{"formula": "monoclinic Ge2S7Sc2", "sg": "#12", "xc": "r²SCAN", "hole mass (harmonic mean over directions) [m_e]": 0.624}
{"formula": "L12-ordered CoNi3", "xc": "PBEsol", "spin polarisation near the Fermi level [%]": -80.90, "largest spin moment on one atom [μB]": 1.662, "experiment": "CoNi3 (Fm-3m): ordered moment = 1.9 μB (for Co, neutron diffraction)"}
{"formula": "tetragonal Hg2SnTe4Zn", "sg": "#115", "xc": "HSE06", "computed band gap [eV]": 0.47}
{"formula": "orthorhombic Au6BiGa", "sg": "#25", "xc": "PBEsol", "lattice constant a [Å]": 4.240, "lattice constant b [Å]": 6.531, "lattice constant c [Å]": 5.447, "density [g/cm³]": 16.08, "mean distance to the nearest neighbour [Å]": 2.770}
{"formula": "D024 TiPt3", "sg": "P63/mmc", "xc": "SCAN", "computed band gap [eV]": 0.00}
{"formula": "rhombohedral Al5As5B2P2", "sg": "#160", "case": "biaxially strained by +2% in the (0001) plane", "xc": "r²SCAN", "hole mass (harmonic mean over directions) [m_e]": 0.287, "energy relative to the unstrained cell [meV/atom]": 8.749, "mean in-plane stress, positive in tension [GPa]": 3.475}
{"formula": "monoclinic As2BiInSe2Te4", "sg": "#6", "xc": "r²SCAN+rVV10", "remark": "doubtful: the gap is so narrow that the bands may be inverted", "hole mass (harmonic mean over directions) [m_e]": 0.325}
{"formula": "AuAlTeSe", "sg": "P4mm", "case": "at 2 GPa", "xc": "r²SCAN", "lattice constant a [Å]": 3.927, "lattice constant c [Å]": 11.30, "density [g/cm³]": 8.201, "mean distance to the nearest neighbour [Å]": 2.646, "shortest distance from Au to its first shell of neighbours [Å]": 2.777, "longest distance from Au to its first shell of neighbours [Å]": 3.089}
{"formula": "orthorhombic Hg2S6SeTeZn6", "sg": "#44", "case": "biaxially strained by +1.6% in the (001) plane", "xc": "HSE06", "longest distance from Te to its first shell of neighbours [Å]": 2.611, "strain normal to the (001) plane [%]": -1.995}
{"formula": "tetragonal LiO2Yb", "sg": "#141", "xc": "r²SCAN", "volume [Å³ per atom]": 11.8}
{"formula": "Mg2Zn2SSe2Te", "sg": "Amm2", "xc": "r²SCAN", "formation energy [eV per atom]": -1.05}
{"formula": "trigonal MoTe4V", "sg": "#164", "case": "biaxially strained by -2% in the (0001) plane", "xc": "rev-vdW-DF2", "net magnetic moment [μB per atom]": 0.14}
{"formula": "C12H8AgN5Te3", "sg": "C2", "xc": "r²SCAN+D3(BJ)", "formation energy [eV per atom]": 0.16}
{"formula": "cubic BiRhSe", "sg": "#198", "case": "biaxially strained by +2% in the (111) plane", "xc": "PBEsol", "energy relative to the unstrained cell [meV/atom]": 9.180, "mean in-plane stress, positive in tension [GPa]": 3.533}
{"formula": "monoclinic CuGe2", "sg": "#12", "xc": "HSE06", "density of states within about 0.2 eV of the Fermi level [states/eV per atom]": 0.301}
{"formula": "rhombohedral Cl6Li2RbY", "sg": "#148", "xc": "PBEsol", "density [g/cm³]": 2.349, "mean distance to the nearest neighbour [Å]": 2.612, "lattice constant a [Å]": 6.483, "lattice constant c [Å]": 23.36, "mean distance from the Y site to its 6 nearest neighbours [Å]": 2.617}
{"formula": "trigonal Mo2S2Te4W", "sg": "#156", "case": "uniaxial strain ∥ [11-20]: +1%", "xc": "vdW-DF2", "volume [Å³ per atom]": 26.7}
{"formula": "monoclinic O4STe", "sg": "#15", "case": "at 8 GPa", "xc": "rev-vdW-DF2", "mean electron effective mass [electron masses]": 0.82}
{"formula": "V2SiP2S2", "sg": "P-6m2", "xc": "PET-MAD-S 1.6 (machine-learned potential)", "volume [Å³ per atom]": 16.4}
{"formula": "orthorhombic As3In4N", "sg": "#25", "case": "with the lattice vectors of In4NP3", "xc": "r²SCAN", "mean distance to the nearest neighbour [Å]": 2.357, "mean distance from the As site to its 4 nearest neighbours [Å]": 2.558}
{"formula": "tetragonal Cd2Hg2MgTe5", "sg": "#119", "case": "[001] axis strained by +2%, remaining dimensions unchanged", "xc": "r²SCANh", "computed band gap [eV]": 0.99}
{"formula": "trigonal CsF6LiZr", "sg": "#149", "xc": "GW (G0W0@r²SCAN)", "computed smallest direct gap [eV]": 10.76}
{"formula": "Ir7Hg", "sg": "Fm-3m", "xc": "MVS", "density of states within about 0.2 eV of the Fermi level [states/eV per atom]": 0.830}
{"formula": "monoclinic Cu2KP2Rb3", "sg": "#6", "xc": "HSE06", "remark": "doubtful", "hole mass (harmonic mean over directions) [m_e]": 1.992}
{"formula": "tetragonal CaN2Ti", "sg": "#122", "xc": "HSE06", "computed smallest direct gap [eV]": 3.850, "hole mass (harmonic mean over directions) [m_e]": 1.075}
{"formula": "orthorhombic Hf2Si4TaTi", "sg": "#47", "case": "uniaxial strain ∥ [100]: -1.5%", "xc": "r²SCAN", "longest distance from Hf to its first shell of neighbours [Å]": 3.052, "mean transverse strain [%]": 0.461}
{"formula": "trigonal Ga2Pt2ScSr", "sg": "#164", "xc": "r²SCAN", "bulk modulus [GPa]": 87}
{"formula": "orthorhombic Ba2HgP2", "sg": "#36", "xc": "PET-OMAD-S (machine-learned potential)", "remark": "without LO-TO splitting", "highest zone-center phonon frequency [cm⁻¹]": 234}
{"formula": "tetragonal Bi3O2Pb7", "sg": "#139", "xc": "PBEsol", "density [g/cm³]": 10.62, "mean distance to the nearest neighbour [Å]": 2.732, "lattice constant a [Å]": 4.993, "lattice constant c [Å]": 26.46, "mean distance from the Pb site to its first shell of neighbours [Å]": 3.131}
{"formula": "monoclinic AgCu2Ru", "sg": "#10", "xc": "LDA", "remark": "without LO-TO splitting", "highest zone-center phonon frequency [cm⁻¹]": 276}
{"formula": "monoclinic HfSe2Te2Zr", "sg": "#8", "xc": "r²SCAN+D3(BJ)", "volume [Å³ per atom]": 28.1}
{"formula": "rhombohedral CaN2Zr", "sg": "#166", "xc": "HSE06", "formation energy [eV per atom]": -1.61}